Computed values

r2SCAN meta-GGA predicts that ScTi2N2 [R-3m] (spin-orbit: if heavy) has a phonon-limited resistivity at 300 K along the best direction in r2SCAN, with any correction for spin-orbit coupling of 37.15 μΩ cm, a ratio of the highest to the lowest resistivity by direction in r2SCAN, with any correction for spin-orbit coupling of 1.09, a phonon-limited resistivity at 77 K by Ziman's formula in r2SCAN, with any correction for spin-orbit coupling of 2.41 μΩ cm, a rise of the phonon-limited resistivity with temperature at 300 K in r2SCAN, with any correction for spin-orbit coupling of 0.448 % per K, a Drude lifetime of the electrons at 300 K in r2SCAN, with any correction for spin-orbit coupling of 12.6 fs and a plasma energy in r2SCAN, with any correction for spin-orbit coupling of 3.19 eV.